Calculated properties

rev-vdW-DF2 gives Mo(C6H6)2* → Mo(C6H6)* + C6H6* on Mo(110) precovered with 4.6 H atoms/nm² (1.75 nm² cell) (remark: this method missed its lab check on clean surfaces' barriers; a lower path, on which other bonds change too, may exist; the path may rise further; any barrier to entering the layer is left out; only an estimate, as no saddle converged) a transition-state energy relative to the gas-phase reactant of -0.80 eV.
optB88-vdW//r²SCAN+rVV10 gives MoCl5 adsorbed on a full inhibitor layer of bis(dimethylamino)dimethylsilane (bound by SiMe2(NMe2)2 → SiC4H12N* + C2H6N*; 1.3 per nm²) on bare W(110) (1.48 nm² cell) (remark: not checked against measurements; the adsorbed precursor is ionized, so this holds only at about one per cell) an adsorption energy of the intact molecule, negative when bound of -1.85 eV.
DFT (r2SCAN) predicts that C on Si's site next to interstitial Cu in α-quartz SiO2 (space group P3221) (charge +1, C2 symmetry) (remark: the structure may be metastable in r2SCAN) has a mean separation of the defect's carbon atom from 2 neighbouring oxygen atoms of 1.356 Å and a net integrated spin magnetization of 0 μB.
r²SCAN + Boltzmann transport with a constant mean free path predicts that TiRuSi (space group Ima2) (r2SCAN structure, axes c < a < b) (remark: this method missed its lab check; the bands' parts of the mean Hall coefficient nearly cancel, so unequal scattering could change even its sign; so anisotropic that a polycrystal's value can lie far from the mean) has a Hall carrier density at 295 K from the absolute value of the average Hall coefficient of 3.60 ×10²² cm⁻³ and a Hall mobility at 295 K normalized to a 1 nm mean free path of 0.499 cm2/V·s.